DFT results

* Sr6AgCu [P-31c], Cd substituting for Ag, 1 in 4: SOGGA (remark: doubtful: it includes the strain energy of another functional's geometry) substitution energy 0.20 eV
* In4Se3S, ultrathin sheet: r2SCAN+D3(BJ) (remark: doubtful) electron affinity 4.34 eV
* Pt4Ag [R-3m], neutral Pt vacancy (next to 3 Ag and 9 Pt), 35-atom cell, Ag-rich: PET-OMat-S (machine-learned potential) formation energy 1.18 eV
* V3WAl2C2 [P3m1, No. 156], (11-20)-oriented surface, 7.3 Å thick film: DFT (PBEsol) surface energy 3.11 J/m2